First-principles data

Q: What does HSE give for a freestanding 2H-phase WSe₂ monolayer with one W atom replaced by Nb under 4% in-plane biaxial tension (remark: such sites, shapes and spins missed their lab check)?
A: The nearest-neighbour Nb–Se distance in charge state +1 is 2.60 angstrom, the Nb Bader charge, charge state +1 is 1.55 e, the total magnetic moment (spin only) in charge state 0 is 1 μB, the nearest-neighbour Nb–Se distance in charge state 0 is 2.60 angstrom, the Nb Bader charge, charge state 0 is 1.54 e and the total magnetic moment (spin only) in charge state -1 is 0.0 μB.

Q: What does r²SCAN-D4//ωB97X-D3(BJ) give for the gas-phase dissociation BMe2(OSiMe3) → BMe(OSiMe3) + CH3 (remark: not checked against measurements)?
A: The bond cleavage energy at 0 K is 3.98 eV.

Task: estimate the RPA@r²SCAN on r²SCAN+rVV10 geometries result for ZnO (wurtzite, P6_3mc) ((0001) film, +3% biaxial strain, homogeneous polarization switching via the h-BN-like structure) (remark: not checked against measurements).
Answer: ferroelectric switching energy barrier 128.4 meV per formula unit

Task: estimate the r²SCAN result for a Ga atom (neighbours O at 1.80, 1.83 and 1.84 Å; H at 1.66 Å; nearest metal Zn at 2.91 Å; 1.66 Å from the defect) at an O vacancy holding one H (charge +1; as H on metal; the missing O was bonded to 1 In, 1 Ga and 1 Zn; nearest metals Ga at 2.0 Å, Zn at 2.0 Å, In at 2.5 Å, Zn at 3.2 Å and In at 3.4 Å) in amorphous InGaZnO4 (remark: such values missed their lab check; a learned potential made the glass).
Answer: gallium-71 quadrupolar coupling C_Q 13.1 MHz and electric field gradient asymmetry parameter 0.62

Q: What does rev-vdW-DF2 give for an adlayer of CO on Al/Ir-terminated IrAl(110) (1.02 nm² cell) (remark: not checked against measurements)?
A: The adsorption energy per adsorbate averaged over the adlayer, 1.0 per square nanometre, negative if bound is -2.19 eV, the adsorption energy per adsorbate averaged over the adlayer, 3.9 per square nanometre, negative if bound is -2.11 eV, the adsorption energy per adsorbate averaged over the adlayer, 5.9 per square nanometre, negative if bound is -2.03 eV, the adsorption energy per adsorbate averaged over the adlayer, 7.8 per square nanometre, negative if bound is -1.87 eV, the adsorption energy per adsorbate averaged over the adlayer, 9.8 per square nanometre, negative if bound is -1.56 eV and the adsorption energy per adsorbate averaged over the adlayer, 11.7 per square nanometre, negative if bound is -1.35 eV.

Q: What does B3LYP-D4/C-PCM give for the aqueous cleavage of the Si-O bond of Si(OH)F2-OSiH3 (a cluster model of SiO2) by F⁻ (3 further explicit waters, etchant at 1 mol/L, associative path) (remark: this method missed its lab check)?
A: The rise in G at 25 °C evaluated between the same two points as the ωB97M-V barrier is 69.0 kJ mol⁻¹.

Q: What does ωB97M-V//r²SCAN+rVV10 give for adsorbed BH₃ on a fluorinated monoclinic HfO₂ (1̄11) surface carrying 18.3 F atoms per nm² (molecular adsorption, coverage 0.76 nm⁻²) (remark: not checked against measurements; counts from the monomer, though the vapour can be largely dimers; the surface is metastable, as it has a lower form)?
A: The adsorption energy, negative when adsorption is favourable is -0.76 eV.

Q: What does ωB97X-D3(BJ) give for the reactant complex of the gas-phase reaction Si(CH3)2(N(CH3)2)2 + HOSiH2OSiH2OH → Si(CH3)2(N(CH3)2)(OSiH2OSiH2OH) + HN(CH3)2 (singlet; path: proton relay through the neighboring OH; second reactant: a molecular model of a pair of neighbouring silanols; surface modeled: silica)?
A: The r(H–N) for the bond made in the reaction is 1.79 angstrom, the Mayer bond order of the new H–N bond made by the reaction is 0.09, the r(H–O) for the bond made in the reaction is 3.59 angstrom and the Mayer bond order of the new H–O bond made by the reaction is 0.00.

Q: What does ωB97M-V//ωB97X-D3(BJ) give for the TaOI + I⁺ dissociation channel of isolated TaOI₂⁺ (remark: not checked against measurements; includes a large, rough spin-orbit shift; a ground state's spin is unsure)?
A: The dissociation energy at 0 K is 5.71 eV.

Task: estimate the TASK result for a Si dangling bond (backed by three Si, a centre of the Pb family) near the interface of SiO₂ on (001) silicon (model 4) (Si side of interface 1, d = 1.3 Å) (remark: one site in one model; the same calculation in HSE06 failed its lab check).
Answer: effective electron correlation energy, U_eff, of the defect in charge state 0 1.20 eV

Task: estimate the scalar-relativistic r²SCAN result for an isolated pair of neutral W and Pt atoms (lowest electronic state found, spin-unrestricted).
Answer: Nα − Nβ at R = 1 Å 4, Nα − Nβ at R = 1.1 Å 4, Nα − Nβ at R = 1.2 Å 4, Nα − Nβ at R = 1.3 Å 4, Nα − Nβ at R = 1.4 Å 4 and Nα − Nβ at R = 1.5 Å 2

Q: What does r²SCAN+rVV10 give for Si-doped t-HfO₂ (P42/nmc, 6.25% Si on cation sites) (film constrained in plane to the (001) net of the polar phase, biaxially strained by +3%, own lowest-energy orientation, alloy modeled by one Hf₃₀Si₂O₆₄ SQS) (remark: this method missed its lab check; the tetragonal cell is distorted, and is tetragonal only on average)?
A: The ΔE relative to the m-phase film is 53.2 meV per formula unit.

Q: What does harmonic transition-state theory on r²SCAN+rVV10//rev-vdW-DF2 give for CHNH* dissociation into CH* and NH* on the Al-terminated θ-CuAl₂(001) surface (remark: the same calculation in rev-vdW-DF2 missed its lab check on barriers)?
A: The log₁₀ of the forward rate constant kf (s⁻¹) at 200 °C is 2.1, the log₁₀ of the forward rate constant kf (s⁻¹) at 300 °C is 4.0, the log₁₀ of the forward rate constant kf (s⁻¹) at 400 °C is 5.4 and the log10 of the reverse reaction rate per site in s⁻¹ at unit coverages and 300 °C is -10.3.

Task: estimate the HSE result for a substitutional lead impurity at the indium site in ordered In₀.₁₂₅Al₀.₈₇₅N (space group Cm) (alloy with an ordered atomic arrangement) (remark: a charge may not be stable; this method missed its lab check on levels).
Answer: ZPL position for hole capture by a center of charge 0 3.51 eV, relaxation energy for hole capture in charge state 0 0.85 eV, average phonon energy ⟨ħω⟩ for hole trapping at a defect of charge 0 74 meV, HR factor S, lower limit (h⁺ capture, charge state 0) 11.5, classical nonradiative hole-trapping barrier (defect charge 0 before capture) 2.07 eV and PL band maximum ħω_max for radiative capture of a VBM hole in charge state 0 2.66 eV

Q: What does ωB97M-V give for the gas-phase reaction Y(MeCp)3 + HF → Y(MeCp)2F + MeCpH (remark: not checked against measurements; the reactants first form a complex; the barrier from the reactants' complex may be much higher)?
A: The one-step barrier height in enthalpy at 298 K with respect to the free reactants is -33.2 kJ mol⁻¹, the Δ‡G (one step, 298 K, 1 bar, from separated reactants) is 5 kJ mol⁻¹, the Δ‡G (one step, 500 K, 1 bar, from separated reactants) is 32 kJ mol⁻¹, the Δ‡G (one step, 700 K, 1 bar, from separated reactants) is 60 kJ mol⁻¹ and the S(TS) − ΣS(separated reactants) at 298 K and 1 bar, one step is -128 J/(mol K).

Task: estimate the HSE06 on r²SCAN+rVV10 geometries result for an unsupported (100) nanosheet comprising 8 cationic layers of t-Hf₀.₅Zr₀.₅O₂ (P42/nmc) (indexed on a 3.6 × 3.6 × 5.2 Å cell, Hf and Zr in alternate planes, in-plane lattice relaxed, with areas as cut, bare) (remark: not checked against measurements; the film left that phase as it relaxed, and what it became depends on the search; the k-mesh can miss a band edge).
Answer: ionisation energy (mean of both faces) 7.56 eV, χ (mean of both faces) 2.02 eV and theoretical band-gap energy (counting any surface states) 5.54 eV